DFT results

When spinel V3O4 is calculated with DFT-LDA, the magnetization M is 0.4 μB/atom.